Formula & Symmetry & Case & measured & Theory & Result \\
\hline
ordered In$_{0.25}$Ga$_{0.25}$Al$_{0.5}$N & P-42m & +1% [100] uniaxial strain & - & PET-OMat-S (machine-learned potential) & E$_{strain}$ 0.693 meV/atom; σ$_{uniaxial}$ (tensile > 0) 1.755 GPa \\
CuGaO$_2$ (copper gallium oxide) & P3m1, #156 & - & - & DFT (LDA) & electronic density of states near the Fermi level (within about 0.2 eV) 0.392 states/eV per atom; average Fermi velocity 1.325 10⁵ m/s; highest spin magnetic moment among all atomic sites 0.000 μ_B \\
WP (tungsten phosphide) & P$\bar{6}$m2, #187 & - & - & PET-OMat-S (machine-learned potential) & lowest ω$_{opt}$(Γ) (< 0 if imaginary) 356.4 cm⁻¹ \\
ordered Ta$_{0.25}$Nb$_{0.75}$N & Pmm2, #25 & +3% uniaxial strain along [010] & - & DFT-PBE & E$_{strain}$ 18.43 meV/atom; σ$_{uniaxial}$ (tensile > 0) 17.77 GPa \\
Sn$_2$GeSiO$_8$ & Cmm2, #35 & - & - & DFT (LDA) & computed E$_g$ 1.43 eV \\
ordered Mg$_{0.25}$Cd$_{0.75}$O & P3m1, #156 & +1% uniaxial strain along [0001] & - & DFT (LDA) & cell volume per atom 14.7 Å³ per atom \\
Mg$_2$CdZnS$_4$ & Pm, #6 & +2.25% biaxial strain in the (010) plane, other dimensions held & - & DFT-PBEsol & computed minimum vertical band gap 1.794 eV \\
MgLa$_6$In & P4/mmm, #123 & - & - & DFT-PBEsol & heat of formation -0.17 eV/atom \\
Al3Sb2Bi & I-4m2 & - & - & DFT-PBE & c$_{13}$ 33.25 GPa; c$_{33}$ 69.99 GPa; c$_{44}$ 33.58 GPa \\
SnGe$_3$HfSiN$_8$ & Pm, #6 & - & - & DFT-PBE & minimum distance from Ge to its nearest neighbors 1.851 Å; distance from Ge to its farthest first-shell neighbor 1.933 Å \\
RuNi$_3$Ge$_2$Si$_2$ & Pm, #6 & - & - & DFT-PBEsol & cell volume per atom 12.9 Å³ per atom \\
cubic cesium strontium bromide & - & - & - & CHGNet 0.3.0 (machine-learned potential) & G$_H$ 4.04 GPa; Young's modulus (Voigt–Reuss–Hill average) 11.01 GPa; c$_{11}$ 27.90 GPa; c$_{12}$ 5.93 GPa; c$_{44}$ 1.75 GPa; Poisson's ratio (Hill) 0.362 \\
Ba$_2$ZnN$_2$ & I4/mmm, #139 & -1% biaxial strain in the (100) plane & - & DFT (LDA) & E$_{strain}$ 1.718 meV/atom; avg. in-plane stress (+ = tension) -1.297 GPa \\
ordered Ge$_{0.4}$Si$_{0.6}$ & C2/m, #12 & - & - & DFT-PBEsol & hole effective mass m$_h$* harmonically averaged over directions 0.164 mₑ \\
Cs$_2$LiInCl$_6$ & P4/mmm, #123 & - & - & HSE06@PBE & computed minimum vertical band gap 2.544 eV \\
Mn$_3$TeO$_6$ (manganese orthotellurate) & R3, #146 & - & - & MACE-MPA-0 (machine-learned potential) & G$_H$ 43.49 GPa; Young's modulus (Voigt–Reuss–Hill average) 118.2 GPa; c$_{11}$ 238.0 GPa; c$_{12}$ 138.3 GPa; c$_{13}$ 88.55 GPa; c$_{33}$ 178.9 GPa \\
MgCdZn$_2$S$_4$ & P3m1, #156 & P3m1 order with 10% unlike pairs & - & PET-OMat-S (machine-learned potential) & heat of formation -0.90 eV/atom \\
Y$_3$CdAlS$_7$ & P6$_3$, #173 & - & - & PBE0@PBE & computed minimum vertical band gap 4.010 eV \\
LiTaO3 & C2/c & -1% biaxial strain in the (100) plane & unstrained LiTaO3 (R3c): density = 7450 kg/m³ (single crystal, trigonal 3m) & DFT-PBE & unit-cell parameter a 5.648 Å; length of lattice vector b 8.784 Å; c 9.883 Å; density 6.403 g/cm³; average distance from each atom to its closest neighbor 1.969 Å; minimum distance from Li to its nearest neighbors 1.990 Å \\
CrFeB$_8$ & C2/m, #12 & - & - & PW91 & computed E$_g$ 0.00 eV \\
ZrTi$_2$FeNi$_2$ & P2$_1$/m, #11 & - & - & PET-OMAD-S (machine-learned potential) & cell volume per atom 14.0 Å³ per atom \\
VCl$_3$ (vanadium(III) chloride) & R$\bar{3}$, #148 & at 6 GPa & - & PBE+D3(BJ) & electronic density of states near the Fermi level (within about 0.2 eV) 0.762 states/eV per atom; DOS spin polarization near E$_F$ 100 %; highest spin magnetic moment among all atomic sites 1.805 μ_B \\
Nd2O2S & P-3m1 & - & - & DFT-PBEsol & highest spin magnetic moment among all atomic sites 2.824 μ_B \\
WTe$_2$ (tungsten telluride) & - & two-dimensional crystal & - & DFT-HSE06 & ionization potential (IP) 5.03 eV \\